Calculated properties

Task: estimate the r²SCAN result for tetragonal silver(I) perrhenate [I4_1/a] (on the lattice of NaReO4).
Answer: mean distance from the Ag site to its 8 nearest neighbours 2.543 Å

Task: estimate the PET-OMAD-S (machine-learned potential) result for rhombohedral potassium lutetium sulfide [R-3m].
Answer: shear modulus (Hill average) 19.27 GPa, Young's modulus (Hill average) 50.32 GPa, elastic constant C11 68.02 GPa, elastic constant C12 35.24 GPa, elastic constant C13 28.72 GPa and elastic constant C33 67.67 GPa

Q: What does PET-OMat-S (machine-learned potential) give for orthorhombic Ag2Mo [Immm]?
A: The shear modulus (Hill average) is 36.00 GPa, the Young's modulus (Hill average) is 99.30 GPa, the Poisson's ratio (Hill average) is 0.379, the longitudinal speed of sound in a polycrystal is 4.240 km/s, the transverse speed of sound in a polycrystal is 1.872 km/s and the elastic Debye temperature is 245.7 K.

Q: What does r²SCAN give for tetragonal C2NbSi [P-4m2]?
A: The density is 4.909 g/cm³, the mean distance to the nearest neighbour is 1.968 Å, the lattice constant a is 3.229 Å, the lattice constant c is 9.409 Å and the mean distance from the Nb site to its 4 nearest neighbours is 2.076 Å.